Calculated properties

clean Ru(0001) surface, reaction Hf(NMe2)4 → C8H23HfN4* + H* (by C-H scission; Hf(NMe2)4 = tetrakis(dimethylamido)hafnium) at a full inhibitor layer of hexanethiol (bound by HexSH → C6H13S* + ½ H2; 5.7 per nm²), in-plane cell area 1.57 nm² by r2SCAN+rVV10 (remark: not checked against measurements; from a constrained structure, not a true saddle) → transition-state energy (relative to the separated reactants) 6.45 eV, activation barrier (from the adsorbed state) 6.94 eV, shift of the transition-state energy by the inhibitor (inhibited less uninhibited surface, each at its best site) 10.03 eV